Computed values

DFT-PBEsol run on IrPt2NiAl4 (space group Pmm2), Cd substituting for Al (next to 6 Al, 2 Ir and 6 Pt), 12.5% Cd finished: D(E) averaged from about 0.4 eV below to about 0.4 eV above EF = 0.356 states/eV per atom